unpassivated germanium (100) in the p(2×2) tilted-dimer structure, O atom (bonded to C, and to Ge of the surface) of intact adsorbed HCOOH, areal coverage of 0.78 per square nanometer by HSE06 ΔSCF on r2SCAN+rVV10 geometries (remark: less sure, as electrons probably drifted into a level that the hole pulls down) -> O 1s binding energy (referenced to the vacuum level of the adsorbate-free surface, calibrated to one measured line) 537.94 eV
TiN(001)/a-Al2O3/TiN(001) MIM structure with 5.2 added oxygen atoms per nm², Al atom (bonded to 4 O at 1.72 to 1.92 Å; 2.7 Å from the defect's centre; 5.3 Å into the amorphous Al2O3 from the electrode's outer plane) at an O vacancy (3.8 Å into the amorphous Al2O3 from the electrode's outer plane) in a stack by PBEsol ΔSCF on r2SCAN geometries (remark: atoms' shifts narrowly missed their lab check; one small model of the interface; the stack has a lower, rebuilt form; the oxide's binding energies are probably too high) -> Al 2p XPS peak position in binding energy (E_F = 0, calibrated to one measured peak) 75.14 eV
Si(001)-2×1 with all other surface sites capped by H, band of the bend of H bonded to two Si (the lower in wavenumber of 2 such; one mode per cell) at the reacting site after the step Cl* + H* → HCl(g) (with both atoms from the first of two neighbouring top atoms that aren't dimerised (SiH-Cl and SiH-H); each site atom also has an outer H), cell area 2.4 nm² by PBEsol (remark: not checked against measurements; the product may have lower forms; rough, from few k-points) -> sum of the two in-plane components of the infrared intensity per cell 68 km/mol
OH-terminated α-cristobalite SiO2(101) (single silanols, 4.9 OH/nm²), (dimethylamino)trimethylsilane adsorbed, 1.63 nm² supercell by HSE06-D3(BJ)//r2SCAN+rVV10 (remark: not checked against measurements) -> adsorption energy for molecular (undissociated) adsorption, negative if favorable -1.05 eV
amorphous In-Ga-Zn oxide (In:Ga:Zn = 5:1:3), mean spectrum of 8 random O atoms, defect-free, quenched sample 3, 1 eV broadening, energy scale calibrated to ZnO's measured peak by LAK with a full core hole on r2SCAN geometries (remark: such values missed their lab check; a learned potential made the glass) -> X-ray absorption onset E_onset at the O K edge (0.25 Mb criterion) 531.65 eV, intensity-weighted mean energy of the O K-edge absorption (528–548 eV) 538.54 eV, E_peak of the O K-edge absorption (single peak) 533.6 eV
amorphous Si3N4 with 4.3 NH2 and 4.3 NH per nm², reaction N-H* + HfCp2Cl2 → N-Hf(C5H5)2Cl* + HCl (HfCp2Cl2 = dichlorobis(cyclopentadienyl)hafnium), 1.16 nm² cell, gas at 10 Pa by transition-state theory on r2SCAN+rVV10 (remark: not checked against measurements; its edge-sharing tetrahedra may be unusually reactive; one patch of a glass that a learned potential made; the adsorbed by-product has given its proton to another atom; the slab has a lower form) -> −k_B d ln k_des/d(1/T) of the gaseous product at 250 °C 1.16 eV, log10 of the frequency factor for desorption of the gaseous product in s⁻¹ at 250 °C 16.6, log10 of the desorption rate constant of the gaseous product in s⁻¹ at 250 °C 5.4
hexagonal La2O3, Ge on the La site by r2SCAN -> nearest-neighbour distance d_NN of Ge (neighbour: O), charge +1 1.77 Å, germanium displacement from the lattice site in the +1 charge state 0.76 Å, nearest-neighbour distance d_NN of Ge (neighbour: O), charge -1 1.97 Å, germanium displacement from the lattice site in the -1 charge state 0.11 Å
gas-phase dissociative ionization e⁻ + SnMeCl3 → SnCl3 + CH3⁺ + 2 e⁻ by B2GP-PLYP-D3(BJ)//ωB97X-D3(BJ) (remark: not checked against measurements) -> thermochemical threshold E_th(0 K) 12.63 eV